Computed values

r2SCAN predicts that Cr₂Co₂₁B₆ in Fm-3m has a log moment slope with log volume of 1.64 and a hydrostatic bulk modulus of 214 GPa. r2SCAN predicts that NdMgNi₄ in F-43m (remark: 4f moments left out) has a log moment slope with log volume of 2.98 and a hydrostatic bulk modulus of 125 GPa. r2SCAN predicts that Ba4GaSn3 in Pmm2 has a log moment slope with log volume of -0.70 and a hydrostatic bulk modulus of 29.1 GPa. r2SCAN+U predicts that ZnMnSiO₅ in P-1 has a log moment slope with log volume of 0.30 and a hydrostatic bulk modulus of 115 GPa.